Relaxed structures from a DFT study of Mg on Hf's site next to S on O's site in HfO2 (P21/c); at a 3-fold site of O

They can include metastable forms, forms that only their symmetry keeps from distorting, and reference structures, such as a clean host or a free molecule. Many lattices were held, and may come from another functional. Learned potentials proposed many of the starting structures, and made any amorphous part.

A supercell with the defect (31 Hf, 1 Mg, 63 O and 1 S atoms, charge +4), relaxed in r2SCAN:
96
Lattice="1.7293 0 -10.4475 9.3624 0 5.2101 -5.1136 -10.3633 0.0068" pbc="T T T"
O -1.263 -8.681 -9.589
Hf 0.387 -2.441 -9.36
Mg -3.214 -10.321 -8.991
O -0.752 -6.032 -8.669
O 0.579 -9.215 -8.203
O 3.759 -0.23 -8.178
O 1.045 -3.936 -7.942
O 1.581 -6.64 -7.751
O 1.438 -1.441 -7.677
O 3.373 -4.304 -7.004
Hf -0.034 -5.433 -6.761
Hf 5.104 -5.36 -6.751
Hf 5.207 -0.341 -6.479
Hf 7.315 -2.872 -6.32
Hf 2.14 -2.832 -6.294
Hf 2.312 -7.878 -6.169
O -1.187 -7.054 -6.142
O 3.995 -6.888 -5.991
O 3.854 -1.65 -5.967
O 0.703 -9.123 -5.367
O 5.674 -9.067 -5.352
O 0.597 -3.946 -5.329
O 5.71 -3.931 -5.326
O 6.294 -6.46 -5.101
O 1.079 -6.447 -5.125
O 1.104 -1.263 -5.081
O 6.263 -1.317 -5.066
O -2.072 -8.868 -4.65
O 2.908 -3.457 -4.392
O 8.023 -3.469 -4.435
O 2.975 -8.585 -4.329
Hf -0.459 -7.615 -4.181
Hf 4.738 -7.545 -4.073
Hf -0.458 -2.398 -4.138
Hf 4.619 -2.418 -4.078
Hf -3.38 -10.167 -3.675
Hf 1.829 -10.161 -3.653
Hf 1.74 -4.965 -3.69
Hf 6.857 -4.97 -3.698
O -1.646 -6.133 -3.461
O 8.698 -0.776 -3.477
O 3.481 -6.025 -3.439
O 3.447 -0.912 -3.363
O 0.201 -9.044 -2.757
O 0.168 -3.842 -2.724
O 5.299 -3.843 -2.7
O 5.43 -8.99 -2.561
O 0.679 -6.531 -2.538
O 5.781 -6.466 -2.507
O 0.623 -1.309 -2.495
O 5.809 -1.335 -2.512
O 2.491 -9.543 -1.762
O -2.604 -9.428 -1.819
O 7.613 -4.364 -1.793
O 2.452 -4.308 -1.761
Hf -0.851 -5.381 -1.573
Hf 4.156 -5.377 -1.567
Hf 4.233 -0.212 -1.564
Hf 9.356 -0.229 -1.476
Hf 1.348 -7.982 -1.147
Hf 6.481 -2.811 -1.117
Hf 1.273 -2.74 -1.079
Hf 6.299 -7.859 -1.006
O -2.085 -6.865 -0.802
O 3.078 -6.943 -0.837
O 8.177 -1.753 -0.835
O 3.028 -1.703 -0.769
O -0.25 -9.039 -0.133
O -0.241 -3.92 -0.107
O 4.863 -3.944 -0.11
O 4.833 -9.102 -0.031
O 0.123 -1.29 0.042
O 0.321 -6.352 0.054
O 5.353 -6.441 0.103
O 5.371 -1.259 0.077
O 2.02 -8.598 0.813
O 7.155 -3.446 0.807
O 2.03 -3.292 0.903
Hf -1.194 -7.315 0.974
Hf 3.893 -2.539 0.967
Hf 3.742 -7.557 1.094
S -2.193 -9.912 1.248
Hf 0.965 -10.169 1.445
Hf 6.049 -4.989 1.528
Hf 0.946 -4.893 1.534
O 2.635 -5.992 1.787
O 7.715 -0.848 1.763
O 4.385 -9.026 2.519
O 4.472 -3.887 2.493
O 4.922 -6.533 2.698
O 4.663 -1.349 2.65
O 1.377 -9.52 3.367
O 6.773 -4.338 3.393
Hf 8.411 -0.212 3.7
Hf 5.49 -7.965 4.058
O 7.199 -1.707 4.364

A supercell with the defect (31 Hf, 1 Mg, 63 O and 1 S atoms, charge +4), relaxed in HSE06:
96
Lattice="1.7293 0 -10.4475 9.3624 0 5.2101 -5.1136 -10.3633 0.0068" pbc="T T T"
O -1.242 -8.694 -9.601
Hf 0.382 -2.439 -9.361
Mg -3.207 -10.32 -8.988
O -0.76 -6.042 -8.655
O 0.582 -9.22 -8.212
O 3.771 -0.218 -8.177
O 1.057 -3.937 -7.949
O 1.566 -6.641 -7.744
O 1.429 -1.441 -7.67
O 3.384 -4.286 -7.022
Hf -0.038 -5.433 -6.764
Hf 5.098 -5.36 -6.751
Hf 5.208 -0.351 -6.472
Hf 7.322 -2.877 -6.319
Hf 2.143 -2.831 -6.294
Hf 2.313 -7.876 -6.165
O -1.203 -7.03 -6.119
O 3.979 -6.867 -5.969
O 3.849 -1.641 -5.954
O 0.706 -9.124 -5.374
O 5.683 -9.064 -5.357
O 0.608 -3.945 -5.337
O 5.721 -3.931 -5.334
O 1.07 -6.451 -5.12
O 6.284 -6.464 -5.095
O 1.093 -1.263 -5.075
O 6.252 -1.319 -5.058
O -2.072 -8.871 -4.659
O 8.037 -3.49 -4.458
O 2.917 -3.472 -4.408
O 2.986 -8.605 -4.349
Hf -0.466 -7.615 -4.181
Hf 4.734 -7.544 -4.073
Hf -0.461 -2.399 -4.138
Hf 4.613 -2.419 -4.076
Hf -3.377 -10.165 -3.674
Hf 1.742 -4.965 -3.691
Hf 6.86 -4.97 -3.7
Hf 1.831 -10.16 -3.649
O 8.68 -0.8 -3.453
O -1.653 -6.145 -3.444
O 3.469 -6.042 -3.421
O 3.438 -0.923 -3.348
O 0.208 -9.044 -2.761
O 0.177 -3.845 -2.731
O 5.308 -3.844 -2.71
O 5.433 -8.986 -2.558
O 0.672 -6.528 -2.532
O 5.77 -6.463 -2.502
O 0.614 -1.307 -2.488
O 5.797 -1.332 -2.505
O 2.502 -9.523 -1.779
O -2.598 -9.417 -1.832
O 2.463 -4.29 -1.781
O 7.627 -4.343 -1.816
Hf -0.851 -5.379 -1.573
Hf 4.149 -5.377 -1.571
Hf 4.227 -0.212 -1.563
Hf 9.352 -0.23 -1.475
Hf 1.35 -7.982 -1.146
Hf 6.487 -2.811 -1.12
Hf 1.278 -2.739 -1.078
Hf 6.293 -7.853 -0.999
O 3.065 -6.923 -0.816
O -2.092 -6.849 -0.789
O 3.021 -1.69 -0.751
O 8.164 -1.734 -0.814
O -0.242 -9.037 -0.136
O -0.229 -3.915 -0.113
O 4.873 -3.94 -0.119
O 4.838 -9.099 -0.031
O 0.111 -1.295 0.046
O 0.31 -6.35 0.061
O 5.345 -6.444 0.111
O 5.367 -1.262 0.083
O 2.036 -8.621 0.793
O 7.168 -3.466 0.785
O 2.047 -3.316 0.882
Hf -1.2 -7.309 0.973
Hf 3.9 -2.547 0.961
Hf 3.738 -7.557 1.096
S -2.178 -9.912 1.256
Hf 0.976 -10.17 1.442
Hf 6.058 -4.991 1.528
Hf 0.951 -4.891 1.534
O 2.62 -6.014 1.809
O 7.702 -0.868 1.785
O 4.393 -9.027 2.517
O 4.485 -3.894 2.485
O 4.913 -6.533 2.706
O 4.648 -1.355 2.656
O 1.382 -9.502 3.349
O 6.788 -4.321 3.373
Hf 8.409 -0.215 3.703
Hf 5.492 -7.965 4.056
O 7.184 -1.689 4.385

A supercell with the defect (31 Hf, 1 Mg, 63 O and 1 S atoms, charge +4), relaxed in PBEsol:
96
Lattice="1.7293 0 -10.4475 9.3624 0 5.2101 -5.1136 -10.3633 0.0068" pbc="T T T"
O -1.265 -8.695 -9.589
Hf 0.387 -2.432 -9.36
Mg -3.187 -10.311 -8.995
O -0.759 -6.033 -8.665
O 0.596 -9.218 -8.201
O 3.805 -0.298 -8.225
O 1.045 -3.93 -7.938
O 1.576 -6.635 -7.746
O 1.442 -1.437 -7.681
O 3.379 -4.296 -7.008
Hf -0.033 -5.436 -6.76
Hf 5.106 -5.363 -6.749
Hf 5.219 -0.346 -6.49
Hf 7.316 -2.876 -6.32
Hf 2.139 -2.832 -6.295
Hf 2.31 -7.881 -6.167
O -1.192 -7.047 -6.134
O 3.988 -6.881 -5.982
O 3.853 -1.64 -5.969
O 0.7 -9.125 -5.364
O 5.672 -9.06 -5.359
O 0.599 -3.945 -5.328
O 5.71 -3.929 -5.325
O 6.292 -6.457 -5.103
O 1.077 -6.446 -5.125
O 1.105 -1.26 -5.084
O 6.268 -1.318 -5.067
O -2.079 -8.854 -4.637
O 2.912 -3.456 -4.397
O 8.028 -3.471 -4.438
O 2.976 -8.585 -4.33
Hf -0.459 -7.607 -4.177
Hf 4.739 -7.539 -4.071
Hf -0.453 -2.392 -4.138
Hf 4.622 -2.409 -4.081
Hf -3.384 -10.159 -3.675
Hf 1.824 -10.155 -3.655
Hf 1.739 -4.958 -3.692
Hf 6.853 -4.962 -3.699
O -1.649 -6.13 -3.455
O 8.691 -0.779 -3.47
O 3.479 -6.025 -3.437
O 3.443 -0.91 -3.363
O 0.199 -9.041 -2.753
O 0.167 -3.841 -2.722
O 5.299 -3.839 -2.7
O 5.435 -8.984 -2.559
O 0.678 -6.53 -2.539
O 5.781 -6.462 -2.507
O 0.622 -1.309 -2.499
O 5.806 -1.333 -2.515
O 2.493 -9.539 -1.765
O -2.605 -9.43 -1.815
O 7.616 -4.359 -1.796
O 2.455 -4.302 -1.77
Hf -0.85 -5.387 -1.569
Hf 4.155 -5.379 -1.568
Hf 4.231 -0.216 -1.564
Hf 9.358 -0.23 -1.479
Hf 1.343 -7.985 -1.147
Hf 6.48 -2.813 -1.118
Hf 1.267 -2.747 -1.082
Hf 6.293 -7.854 -0.999
O -2.09 -6.865 -0.798
O 3.072 -6.939 -0.834
O 3.019 -1.697 -0.763
O 8.175 -1.749 -0.832
O -0.256 -9.038 -0.132
O -0.243 -3.92 -0.105
O 4.865 -3.94 -0.11
O 4.832 -9.1 -0.032
O 0.121 -1.291 0.035
O 0.318 -6.352 0.055
O 5.346 -6.433 0.102
O 5.368 -1.255 0.074
O 2.02 -8.598 0.809
O 7.158 -3.443 0.804
O 2.035 -3.306 0.89
Hf -1.197 -7.315 0.98
Hf 3.894 -2.537 0.967
Hf 3.741 -7.55 1.095
S -2.153 -9.928 1.211
Hf 0.967 -10.166 1.448
Hf 6.049 -4.981 1.528
Hf 0.941 -4.89 1.535
O 2.625 -6 1.797
O 7.715 -0.848 1.765
O 4.386 -9.025 2.516
O 4.47 -3.888 2.494
O 4.685 -1.357 2.65
O 4.92 -6.532 2.696
O 1.383 -9.519 3.369
O 6.775 -4.337 3.391
Hf 8.412 -0.214 3.699
Hf 5.487 -7.968 4.057
O 7.197 -1.703 4.37

A supercell with the defect (31 Hf, 1 Mg, 63 O and 1 S atoms, charge +4), relaxed in RPBE:
96
Lattice="1.7293 0 -10.4475 9.3624 0 5.2101 -5.1136 -10.3633 0.0068" pbc="T T T"
O -1.31 -8.677 -9.554
Hf 0.393 -2.437 -9.359
Mg -3.207 -10.315 -9.001
O -0.74 -6.005 -8.697
O 0.567 -9.203 -8.185
O 3.781 -0.313 -8.224
O 1.029 -3.931 -7.933
O 1.603 -6.639 -7.761
O 1.455 -1.44 -7.685
O 3.095 -9.553 -7.05
O 3.352 -4.337 -6.971
Hf -0.035 -5.436 -6.761
Hf 5.109 -5.358 -6.75
Hf 5.203 -0.333 -6.488
Hf 7.31 -2.865 -6.321
Hf 2.134 -2.832 -6.293
Hf 2.313 -7.88 -6.177
O -1.152 -7.108 -6.192
O 4.023 -6.928 -6.031
O 3.855 -1.655 -5.983
O 0.703 -9.125 -5.36
O 5.658 -9.067 -5.351
O 0.582 -3.951 -5.321
O 5.692 -3.929 -5.317
O 6.307 -6.451 -5.109
O 1.088 -6.441 -5.134
O 1.116 -1.258 -5.091
O 6.278 -1.311 -5.076
O -2.06 -8.881 -4.657
O 2.887 -3.427 -4.362
O 7.997 -3.423 -4.393
O 2.949 -8.541 -4.293
Hf -0.453 -7.619 -4.187
Hf 4.74 -7.544 -4.072
Hf -0.454 -2.396 -4.14
Hf 4.622 -2.414 -4.079
Hf -3.382 -10.164 -3.675
Hf 1.831 -10.161 -3.657
Hf 1.738 -4.964 -3.69
Hf 6.851 -4.964 -3.696
O -1.636 -6.114 -3.497
O 3.506 -5.988 -3.474
O 8.738 -0.723 -3.521
O 3.456 -0.898 -3.376
O 0.19 -9.042 -2.752
O 0.152 -3.838 -2.717
O 5.285 -3.837 -2.686
O 5.441 -8.992 -2.558
O 0.689 -6.537 -2.549
O 5.796 -6.47 -2.515
O 0.635 -1.311 -2.505
O 5.825 -1.337 -2.522
O -2.61 -9.437 -1.804
O 2.469 -9.581 -1.729
O 7.584 -4.406 -1.748
O 2.431 -4.337 -1.724
Hf -0.852 -5.384 -1.575
Hf 4.16 -5.377 -1.564
Hf 4.237 -0.212 -1.565
Hf 9.363 -0.225 -1.48
Hf 1.346 -7.982 -1.149
Hf 6.475 -2.81 -1.111
Hf 1.265 -2.74 -1.078
Hf 6.314 -7.864 -1.014
O 3.104 -6.982 -0.876
O 8.203 -1.79 -0.877
O -2.074 -6.891 -0.824
O 3.029 -1.71 -0.781
O -0.265 -9.039 -0.127
O -0.259 -3.925 -0.099
O 4.842 -3.944 -0.097
O 4.828 -9.103 -0.029
O 0.334 -6.349 0.043
O 0.138 -1.282 0.031
O 5.37 -6.434 0.093
O 5.375 -1.252 0.072
O 7.132 -3.406 0.843
O 1.988 -8.552 0.85
O 1.996 -3.249 0.944
Hf -1.19 -7.318 0.972
Hf 3.875 -2.526 0.98
Hf 3.744 -7.554 1.09
S -2.188 -9.916 1.22
Hf 0.96 -10.166 1.452
Hf 6.041 -4.983 1.527
Hf 0.942 -4.893 1.535
O 2.664 -5.948 1.746
O 7.742 -0.807 1.721
O 4.373 -9.021 2.519
O 4.454 -3.873 2.506
O 4.688 -1.34 2.647
O 4.935 -6.533 2.686
O 6.748 -4.37 3.425
Hf 8.411 -0.208 3.697
Hf 5.484 -7.966 4.058
O 7.223 -1.738 4.326
